{"formula": "In3AlP3As", "sg": "Aem2", "xc": "GGA-PBEsol", "longest distance from In to its first shell of neighbours [Å]": 2.621}
{"formula": "GeO8SiZn4", "sg": "I-4", "case": "uniaxial [110] strain of +2%", "xc": "rigid-ion Morse (force field)", "volume [Å³/atom]": 11.8}